Calculated properties

Rb₄AuBr₃ [No. 65] by rSCAN (remark: doubtful: it includes the strain energy of another functional's geometry) => formation energy -1.59 eV per atom
Lu₂ScInGaN₅ [No. 44] by SevenNet-0+D3(BJ) (machine-learned potential) => formation energy -1.25 eV per atom
K₂PdO₂ [No. 36] by GGA-PBEsol => volume 16.3 Å^3/atom
rock-salt NaBr [Fm-3m], +1% uniaxial strain along [110] by GGA-PBEsol => lowest Γ-point phonon frequency excluding acoustic modes (imaginary reported as negative) 134.1 cm^-1
HfNb₂TaN₄ [No. 156], with the lattice vectors of HfNb₂VN₄ by r2SCAN meta-GGA => bulk resistivity at room temperature 28.2 uOhm cm
La₂CF₂ [No. 164] by GGA-PBEsol => bulk modulus 101 GPa
Pb₂CdSe₃ [No. 164] by GGA-PBEsol => formation energy -0.51 eV per atom
Mg2Cu3Sb [P-3m1] by GGA-PBEsol => lowest Γ-point phonon frequency excluding acoustic modes (imaginary reported as negative) 51.10 cm^-1
SnSi₇ [No. 160] by PBE0 => calculated lowest direct band-gap energy E_dir 1.673 eV
MgSe [No. 160], +3% axial strain along [11̄00] at fixed cross-section by SCAN+rVV10 => E_strained − E_unstrained 5.301 meV per atom, uniaxial stress (tension positive) 2.244 GPa
LiLa₂AuO₂Se₂ [No. 115], (001) in-plane biaxial strain of +0.8% by r2SCAN+D3(BJ)-ATM => lowest Γ-point phonon frequency excluding acoustic modes (imaginary reported as negative) 21.95 cm^-1, mean electronic dielectric constant ε_∞ 6.865, static refractive index n(0) averaged over directions 2.620
Mg₂GeSn [No. 139] by PET-MAD-S 1.6 (machine-learned potential) => formation energy -0.07 eV per atom